Computed values

Crystal  Symmetry  Method  Remark  Enthalpy of formation [eV atom⁻¹]
trigonal CaMg2BiAs  P3m1  rSCAN  doubtful: it includes the strain energy of another functional's geometry  -0.88
cubic Zr4O  Pm-3m  LDA  -  -1.32